Computed values

r²SCAN+rVV10 predicts that cubic ZrO2(110) deposited on cubic YN(100) has a W_sep of 2.19 J m⁻², a shortest interatomic distance across the interface of 2.29 Å and an interface dipole of 0.819 eV. r²SCAN+rVV10 with HSE06 band edges gives the trigonal SnS2(0001)/hexagonal WS2(0001) interface a valence band discontinuity ΔE_v (positive if higher in SnS2) of -1.82 eV and a conduction band discontinuity ΔE_c (positive if higher in SnS2) of -1.04 eV. r²SCAN+rVV10 predicts that trigonal Ge2Sb2Te5(0001) deposited on monoclinic YNbO4(010) has a W_sep of 0.324 J m⁻², a shortest interatomic distance across the interface of 3.20 Å and an interface dipole of -0.210 eV. r²SCAN+rVV10 predicts that rhombohedral CaCN2(01-12) deposited on antifluorite Mg2Si(110) has a W_sep of 0.679 J m⁻², a shortest interatomic distance across the interface of 2.13 Å and an interface dipole of -0.782 eV. r²SCAN+rVV10 predicts that hexagonal Mg(0001) deposited on cubic YH2(111) has a W_sep of 1.03 J m⁻², a shortest interatomic distance across the interface of 2.15 Å and a work function of Mg minus that of YH2 of 0.970 eV. r²SCAN+rVV10, for its lowest face gives CuTa2 (I4/mcm) a surface energy of 2.89 J m⁻² and a WF of 4.58 eV. r²SCAN+rVV10 with HSE06 band edges predicts that orthorhombic ScAlO3(100) with a cubic YZn(110) overlayer (remark: this method failed a lab check: a barrier's change between two metals on one substrate) has a Schottky barrier height for electrons of 1.73 eV and a Schottky barrier height for holes of 4.80 eV. dielectric-dependent PBE0 gives the a-Hf0.8Zr0.2O2/4H-SiC heterojunction (remark: a learned potential made the glass) a calculated gate dielectric bandgap of 6.07 eV. r²SCAN+rVV10 with HSE06 band edges predicts that the tetragonal CuBSe2(101)/cubic Si(110) interface, coincidence cell 3 has a valence band discontinuity ΔE_v (positive if higher in CuBSe2) of -0.217 eV and a conduction band discontinuity ΔE_c (positive if higher in CuBSe2) of 1.01 eV. DFT-HSE06 gives GaSiO3 (I41/a) (carriers: electrons) a smallest HSE06 direct gap between the first and second conduction bands near the band edge (up to 5 eV) of 0.11 eV. r²SCAN+rVV10 gives columbite CaNb2O6(100) deposited on tetragonal AlGaAs2(100) [zincblende (110)], coincidence cell 2 a W_sep of 0.639 J m⁻², a shortest interatomic distance across the interface of 1.78 Å and an interface dipole of -2.52 eV. a dielectric-dependent hybrid+SOC predicts that the junction between β-Al0.25In0.25Ga1.5O3 and β-(Al0.25Ga0.75)2O3 on β-Al0.25In0.25Ga1.5O3(−201) has a conduction band discontinuity ΔE_c (positive if higher in β-(Al0.25Ga0.75)2O3) of 0.217 eV, a calculated bandgap of β-Al0.25In0.25Ga1.5O3 of 4.95 eV and a calculated bandgap of β-(Al0.25Ga0.75)2O3 of 5.22 eV. HSE06+SOC predicts that In0.5Ga0.5As0.75P0.25/In0.875Ga0.125P on InP(110) has a conduction band discontinuity ΔE_c (positive if higher in In0.875Ga0.125P) of 0.183 eV, a valence band discontinuity ΔE_v (positive if higher in In0.5Ga0.5As0.75P0.25) of 0.351 eV, a calculated bandgap of In0.5Ga0.5As0.75P0.25 of 0.780 eV and a calculated bandgap of In0.875Ga0.125P of 1.31 eV. r²SCAN+rVV10 with HSE06 band edges gives the rock-salt KF(100)/double perovskite Ca3WO6(010) interface a valence band discontinuity ΔE_v (positive if higher in KF) of -2.50 eV and a conduction band discontinuity ΔE_c (positive if higher in KF) of 1.28 eV. r²SCAN+rVV10 with HSE06 band edges predicts that the cubic SrZrO3(110)/monoclinic MgWO4(110) interface has a valence band discontinuity ΔE_v (positive if higher in SrZrO3) of 0.947 eV and a conduction band discontinuity ΔE_c (positive if higher in SrZrO3) of 0.982 eV. r²SCAN+rVV10 gives P-4m2 CdZnTe2(100) [zincblende (110)] on Pnma Sr2Si(100) a W_sep of 1.40 J m⁻², a shortest interatomic distance across the interface of 2.42 Å and an interface dipole of 2.10 eV.